Computed values

According to r²SCAN, diffusion of the Si self-interstitial along the Σ9 (221)[1-10] symmetric tilt grain boundary in fluorite CoSi2 (remark: not checked against measurements; the defect's lowest form includes an antisite, and might come apart) has a ΔE_seg (reference: same defect in bulk CoSi2, negative = segregation favored) of -0.42 eV.
According to PBEsol, diffusion of the Si vacancy along the coincidence interface of Si-terminated CoSi2(111) with bcc Ta(110) (5:8 surface unit cells, twist angle 24.7°, in-plane strain in Ta of 0.5% and -1.5%) (remark: the same calculation in r2SCAN missed its lab check; an idealized interface) has a ΔE_seg (reference: same defect in bulk CoSi2, negative = segregation favored) of -1.59 eV.
At the r²SCAN level, diffusion of the Co self-interstitial along the coincidence interface of Si-terminated CoSi2(111) with Si-terminated 3C-SiC(111) (matched at 9:13 surface cells, rotated by 13.9°, SiC strained by 1.5% and 1.5%) (remark: this method missed its lab check; an idealized interface; not relaxed in its magnetic state) shows a ΔE_seg (reference: same defect in bulk CoSi2, negative = segregation favored) of 0.21 eV.